Simulation summary

With CCSD(T)//PBE0-D3(BJ), we obtain for the gas-phase reaction BiH2(OSiMe3) → BiH2 + OSiMe3 (remark: not checked against measurements) a bond dissociation enthalpy at 298 K of 302.0 kJ/mol.
With DFT-r2SCAN, we obtain for a freestanding 0.44 nm (111) film of cubic Rh (Fm-3m, #225) (2 atomic layers, 300 K, current along [1-21]) (remark: not checked against measurements; the relaxation wasn't fully converged; magnetic here, unlike the bulk, perhaps spuriously; its moments are unsure; another spin state competes) a ballistic conductance per width of 11.0 G₀/nm, a ballistic conductance per cross-sectional area of 1.94 ×10¹⁵ S/m², a ratio to the bulk's ballistic conductance per area of 0.841, a ratio to the bulk's conductivity (at the same constant relaxation time) of 0.671 and a share of the ballistic conductance in the majority spin channel of 48 %.
With CCSD(T)//ωB97X-D3(BJ), we obtain for the dissociative (e,2e) reaction of gas-phase HfCl2Br leading to neutral HfClBr and the Cl⁺ ion (remark: not checked against measurements) a thermochemical threshold energy at 0 K of 18.00 eV.
Calculations on SnO2:Ta (P42/mnm, 3.12% of Sn sites, [Ta] = 8.6×10²⁰ cm⁻³) (periodic array of neutral dopants, at the undoped r2SCAN lattice, no spin-orbit coupling) with HSE06 on r²SCAN geometries (remark: not checked against measurements) yield a Fermi level above the conduction band edge (undoped host with as many electrons in rigid bands) of 1.130 eV and a density of states at the Fermi level (undoped host with as many electrons in rigid bands) of 1.4e+21 per eV per cm³.
Calculations on perovskite SrTiO3 with 1 La for Sr and 1 N for O in 8 formula units (lowest arrangement found, stress-free, space group C2, pseudocubic axes a ≤ b ≤ c, single domain at 0 K and fixed strain) with DFT (LDA) (remark: the same calculation in r2SCAN+rVV10 missed its lab check; functionals disagree on whether it's polar; the cell is polar, so this may be a frozen ferroelectric's response; omits the quantum motion that keeps real SrTiO3 non-polar) yield a mean static permittivity of 296, a static permittivity along a of 233, a static permittivity along b of 233 and a static permittivity along c of 424.
With DFT-HSE06, we obtain for Si on the Hf site in tetragonal HfSiO4 (I41/amd, #141) (charge +1, spin 1/2, about C1 symmetry, nucleus: Si with 5 O at 1.74 to 1.87 Å and 1 Si at 2.54 Å, part of the defect, 3.05 Å from the atom with the most spin) (remark: a lower, rearranged state exists; the isotropic part lacks core polarization) a principal ²⁹Si hyperfine value (smallest in size) of -0.04 MHz, a principal ²⁹Si hyperfine value (middle in size) of 1.05 MHz and a principal ²⁹Si hyperfine value (largest in size) of 1.24 MHz.
Calculations on the reaction Mo((CH3)3CN)2(HN(CH3)2)(NH)* → Mo((CH3)3CN)2(NH)* + HN(CH3)2* on Mo/N-terminated β-Mo2N(001) with RPBE//rev-vdW-DF2 (remark: this method puts whole depositions too far uphill) yield a reaction energy (each species adsorbed separately) of -1.06 eV.
With rev-vdW-DF2//r²SCAN+rVV10, we obtain for bis(cyclopentadienyl)ruthenium adsorbed on a full inhibitor layer of butanethiol (bound by BuSH → C4H9S* + ½ H2; 5.7 per nm²), less one molecule per cell, on bare Ru(0001) slab (1.57 nm² cell) (remark: not checked against measurements) a molecular adsorption energy (negative if bound) of -0.43 eV.
Calculations on H2O adsorbed on a full inhibitor layer of trimethoxy(propyl)silane (bound by Si(nPr)(OMe)3 → SiC5H13O2* + CH2O* + ½ H2; 2.0 per nm²) on bare Mo(110) slab (1.54 nm² cell) with transition-state theory on rev-vdW-DF2//r²SCAN+rVV10 (remark: r2SCAN+rVV10 missed its lab check on layers' densities and losses) yield a log10 of the rate constant of molecular desorption in s⁻¹ (150 °C) of 12.2.
With DFT-HSE06, we obtain for P on Si's site next to interstitial H in beta-Si3N4 (P63/m) (net spin 0 μB at charge +2 and 1 μB at charge +1, in a metastable form at charge +2) (remark: a lower electronic state was found; it has rearranged away from the named sites; one charge is never the lowest (negative U); the pair isn't bound at some charges; from an extrapolated curve; such values missed their lab check) a relaxation energy (charge +1, from the geometry of charge +2) of 2.69 eV.
Calculations on PF3 adsorbed on Co/Si-terminated CoSi2(110) (1.21 nm² cell) with r²SCAN+rVV10//rev-vdW-DF2 (remark: not checked against measurements) yield a mean adsorption energy per adsorbate (negative if bound) (5.8 per nm²) of -1.50 eV.
With r²SCAN+rVV10, we obtain for one Mg atom on free-standing monolayer 1H-MoSe2 with one Se vacancy in the upper face (where it lands from below) (remark: this method missed its lab check) a height above the sheet's mid-plane of -3.46 Å.
With DD-r²SCAN, we obtain for As on O's site in monoclinic ZrO2 (P21/c) (in its lowest form at each charge) (remark: not checked against measurements) a lowest principal value of the elastic dipole (positive if it expands the crystal) (charge +1, Fermi level at the valence band top) of 11.8 eV, a middle principal value of the elastic dipole (positive if it expands the crystal) (charge +1, Fermi level at the valence band top) of 15.0 eV and a highest principal value of the elastic dipole (positive if it expands the crystal) (charge +1, Fermi level at the valence band top) of 24.6 eV.
Calculations on a C atom (in a molecule with no bond to the surface; bonded to 3 F and C; one of 2 alike) of intact adsorbed hexafluoroacetylacetone (enol) on amorphous SiO2 with 4.1 Si-CH3 per nm² (coverage 0.69 per nm²) with PBEsol ΔSCF on r²SCAN+rVV10 geometries (remark: not checked against measurements; one small patch, and a learned potential made the glass; at best metastable, as a reacted form is lower) yield a core-level C 1s binding-energy shift (relative to C bonded to 3 F and C in gaseous Hhfac, 1.32, 1.34, 1.35 and 1.54 Å from its heavy neighbours) of -1.22 eV.
With DFT-r2SCAN, we obtain for an O atom (bonded to 3 Ga; 2.66 Å from the defect) at interstitial H (charge +1; as a hydroxyl; nearest metals Ga at 2.3 Å, Ga at 2.6 Å, In at 2.8 Å, In at 3.1 Å and In at 3.1 Å) in amorphous InGaZnO4 (cooled at 3 K/ps) (remark: not checked against measurements; a learned potential made the glass; without the cell's charged background, about 0.2 eV higher per unit of positive charge; with the core hole its sign may differ) an initial-state O 1s binding-energy shift (relative to its element's mean in the defect-free film) of 0.47 eV and an initial-state O 1s binding-energy shift (relative to the same atom without the defect) of 0.14 eV.
Calculations on wurtzite AlN alloyed with Lu at 16.7% of the cation sites ((0001) film at +2% biaxial strain, one quasi-random Al40Lu8N48 cell, uniform polarization reversal through the layered hexagonal structure) with DFT-r2SCAN (remark: the same calculation in r2SCAN+rVV10 missed its lab check; real films switch at far lower fields) yield an intrinsic coercive field from the path's steepest slope (forward) of 25.2 MV/cm and an intrinsic coercive field from the path's steepest slope (backward) of 25.3 MV/cm.